First-principles data

With r2SCAN+rVV10 and r2SCAN, we obtain for Sr2CdAs2 [Cmc21] (remark: signs depend on the cell's orientation) a piezoelectric tensor component e15 of -0.02 C/m2, a piezoelectric tensor component e24 of -0.30 C/m2, a piezoelectric tensor component e31 of 0.02 C/m2, a piezoelectric tensor component e32 of -0.48 C/m2 and a piezoelectric tensor component e33 of 0.59 C/m2.
With r2SCAN, we obtain for BaVS3 [Cc] (at 300 K) a frequency below which phonons contribute 50% of κL of 40 cm⁻¹ and a frequency below which phonons contribute 90% of κL of 255 cm⁻¹.
With HSE06 + SOC, we obtain for holes in CuZn₂AlSe₄ [I4̄2m] a thermopower at 900 K for a doping level of 1e+18 cm⁻³ of 713 μV K⁻¹, a thermopower at 900 K for a doping level of 1e+19 cm⁻³ of 515 μV K⁻¹, a thermopower at 900 K for a doping level of 1e+20 cm⁻³ of 323 μV K⁻¹ and a thermopower at 900 K for a doping level of 1e+21 cm⁻³ of 159 μV K⁻¹.
With r2SCAN, we obtain for AgGeBO₄ [I4̄] a high-frequency dielectric constant ε∞ of 3.33, an ε_ion of 4.06, a real part of the refractive index of 1.83, a birefringence magnitude of 0.032, a reflectivity below the band gap of 0.085 and an electronic polarizability αe of 8.72 Å³ per formula unit.
Calculations on CaHfSi₂O₇ [C2] with r2SCAN (remark: without LO-TO splitting) yield a top zone-centre optical mode of 1032 cm⁻¹.
Calculations on conduction electrons in chopinite Mg₃(PO₄)₂ [P2₁/c] with r2SCAN + SOC yield a thermopower at 600 K for a doping level of 1e+18 cm⁻³ of -487 μV K⁻¹, a thermopower at 600 K for a doping level of 1e+19 cm⁻³ of -292 μV K⁻¹ and a thermopower at 600 K for a doping level of 1e+20 cm⁻³ of -120 μV K⁻¹.
Calculations on Ga2GeO4F2 [Pnma] (at 600 K) with r2SCAN yield a median free path of the heat carriers of 45 nm, a thermal-conductivity-weighted median phonon group velocity of 3.5 km/s and a median phonon lifetime (heat-carrying modes) of 9.7 ps.
With HSE06, we obtain for beta-Cu2V2O7 [C2/c] a high-frequency dielectric constant ε∞ of 4.11, a real part of the refractive index of 2.03, a birefringence magnitude of 0.210, a reflectivity below the band gap of 0.115 and an electronic polarizability αe of 17.8 Å³ per formula unit. Experimentally, it has a refractive index of 2.055 (β, at 589 nm).